[LAK on r2SCAN geometries] In-Ga-Zn oxide (amorphous, 4:2:3 metal atomic ratio), O atom (bonded to 1 In, 1 Ga and 1 Zn; 3.29 Å from the defect) at an O vacancy (charge 0; the missing O was bonded to 2 In and 1 Zn; nearest metals In at 1.8 Å, Zn at 2.0 Å, In at 2.1 Å, In at 3.5 Å and Ga at 3.5 Å) (remark: such values missed their lab check; a learned potential made the glass; the sign means little, as η is near 1): ¹⁷O C_Q = 4.00 MHz
[B3LYP-D4/C-PCM with no outer waters] aqueous [TiO(C3H3O4)(H2O)3]⁺, distorted octahedral, singlet, ligand bound by 2 carboxyl O, protonated at carboxyl O; ligand, in any protonation state: malonate: highest harmonic vibrational frequency = 3809 cm⁻¹